First-principles data

single gas-phase pair of neutral Kr and Au atoms, projectile: Au, target: Kr at rest, energy: lab frame, scattering: classical, potential: repulsive part, state: lowest found by scalar-relativistic r2SCAN (remark: not checked against measurements) => nuclear stopping cross section (at 335 eV) 716 eV Å², nuclear stopping cross section (at 1005 eV) 1400 eV Å², nuclear stopping cross section (at 3350 eV) 2680 eV Å², nuclear stopping cross section (at 10051 eV) 4410 eV Å²
single gas-phase pair of neutral He and Ta atoms, projectile: Ta, target: He at rest, energy: lab frame, scattering: classical, potential: repulsive part, state: lowest found by scalar-relativistic r2SCAN (remark: not checked against measurements) => nuclear stopping cross section (at 4621 eV) 338 eV Å², nuclear stopping cross section (at 13862 eV) 526 eV Å², nuclear stopping cross section (at 46208 eV) 753 eV Å², nuclear stopping cross section (at 138623 eV) 910 eV Å²
single gas-phase pair of neutral Al and Zn atoms, projectile: Zn, target: Al at rest, energy: lab frame, scattering: classical, potential: repulsive part, state: lowest found by scalar-relativistic r2SCAN (remark: not checked against measurements) => nuclear stopping cross section (at 342 eV) 415 eV Å², nuclear stopping cross section (at 1027 eV) 744 eV Å², nuclear stopping cross section (at 3423 eV) 1220 eV Å², nuclear stopping cross section (at 10269 eV) 1690 eV Å²
an isolated pair of neutral Fe and Sn atoms, lowest electronic state found, classical scattering by the repulsive part of the potential, Sn striking Fe at rest, by laboratory energy by scalar-relativistic r2SCAN (remark: not checked against measurements) => nuclear stopping cross section (at 313 eV) 602 eV Å², nuclear stopping cross section (at 938 eV) 1120 eV Å², nuclear stopping cross section (at 3126 eV) 1980 eV Å², nuclear stopping cross section (at 9377 eV) 3180 eV Å²
an isolated pair of neutral Br and Te atoms, lowest electronic state found, classical scattering by the repulsive part of the potential, Te striking Br at rest, by laboratory energy by scalar-relativistic r2SCAN (remark: not checked against measurements) => nuclear stopping cross section (at 260 eV) 643 eV Å², nuclear stopping cross section (at 779 eV) 1200 eV Å², nuclear stopping cross section (at 2597 eV) 2200 eV Å², nuclear stopping cross section (at 7791 eV) 3440 eV Å²
single gas-phase pair of neutral B and Br atoms, projectile: B, target: Br at rest, energy: lab frame, scattering: classical, potential: repulsive part, state: lowest found by scalar-relativistic r2SCAN (remark: not checked against measurements) => nuclear stopping cross section (at 114 eV) 56.3 eV Å², nuclear stopping cross section (at 341 eV) 89.4 eV Å², nuclear stopping cross section (at 1135 eV) 131 eV Å², nuclear stopping cross section (at 3406 eV) 158 eV Å²
an isolated pair of neutral Br and Rh atoms, lowest electronic state found, classical scattering by the repulsive part of the potential, Rh striking Br at rest, by laboratory energy by scalar-relativistic r2SCAN (remark: not checked against measurements) => nuclear stopping cross section (at 229 eV) 506 eV Å², nuclear stopping cross section (at 686 eV) 995 eV Å², nuclear stopping cross section (at 2288 eV) 1830 eV Å², nuclear stopping cross section (at 6864 eV) 2880 eV Å²
single gas-phase pair of neutral Cr and Pt atoms, projectile: Cr, target: Pt at rest, energy: lab frame, scattering: classical, potential: repulsive part, state: lowest found by scalar-relativistic r2SCAN (remark: not checked against measurements) => nuclear stopping cross section (at 127 eV) 174 eV Å², nuclear stopping cross section (at 380 eV) 341 eV Å², nuclear stopping cross section (at 1267 eV) 659 eV Å², nuclear stopping cross section (at 3800 eV) 1090 eV Å²